Within r2SCAN ΔSCF on r2SCAN+rVV10 geometries, a surface Zn atom (bonded to 2 F and O, and to F of the adsorbate; 1.1 Å below the adsorbate-free surface's top heavy atom) beside reacted WF6 (split into F5W (on O and Zn) and F (on Zn)) on fluorinated w-ZnO(10-10), 11.9 F nm⁻² (areal coverage of 0.75 per square nanometer) (remark: its lab check passed, but had no case like this; the surface is metastable, as it has a lower form; other products may be lower) is found to have a Zn 2p3/2 core-level shift with respect to the substrate line of 0.42 eV, a ΔBE_initial(Zn 2p3/2) vs. substrate peak of -0.48 eV and a final-state component of the Zn 2p3/2 CLS (referenced to the substrate line) of 0.90 eV.
Within HSE06 ΔSCF on r2SCAN+rVV10 geometries, a Zn atom (bonded to 3 O of the surface) of the adsorbed product of the step O-H* + O-ZnMe* → (O)2Zn* + CH4 (earlier: ZnMe2 binds at O-H and loses Me as CH4) on SiO<sub>2</sub> (amorphous, 4.1 surface OH per nm²) (areal coverage of 0.69 per square nanometer) (remark: not checked against measurements; one small patch, and a learned potential made the glass; the surface is metastable, as it has a lower form; the product may have lower forms) is found to have a core-level Zn 2p3/2 binding-energy shift (relative to Zn bonded to 2 C in gaseous ZnMe2) of 0.33 eV.